Within DFT (r2SCAN), LaY2LuO6(11-20) in P3m1 (7.4 Å slab) (remark: doubtful: it includes the strain energy of another functional's geometry) is found to have a surface energy of 1.3 J/m².

Within DFT-PBEsol, W_Ti in TiTaSi4 in C2 (1 of 5 replaced) is found to have an average DOS within approximately ±0.4 eV of the Fermi level of 0.424 states/eV per atom.

The (110) surface of CuP2 in P21/c (10.6 Å film) was studied in DFT-PBEsol, where its work function φ equals 4.7 eV.

P substituting for N (next to 1 Ti and 5 Zr) in Zr3TiN4 in P4/mmm (1 in 16) was studied in DFT (r2SCAN), where its substitution energy E_sub equals 3.7 eV.

Within PBE0@PBE, a two-dimensional crystal of Al5GaSe6 (remark: doubtful) is found to have an electron affinity χ of 3.2 eV.

Within DFT-PBEsol, a (0 0 1) slab of naquite (iron monosilicide) (6.7 Å slab) (remark: doubtful) is found to have a work function φ of 4.7 eV.

A neutral N-on-C antisite in In4CN3 in Pm-3m (32-atom cell) was studied in DFT-PBEsol, where its average DOS within approximately ±0.4 eV of the Fermi level equals 0.287 states/eV per atom.

Within DFT (LDA), Ba4SeS7 in P1 is found to have a ρ of 4.254 g/cc, an average nearest-neighbor distance of 2.460 Å, a unit cell dimension a of 4.658 Å, a b-axis lattice constant of 8.922 Å, a c-axis lattice parameter of 9.049 Å and an average nearest-neighbor distance for selenium atoms of 2.267 Å.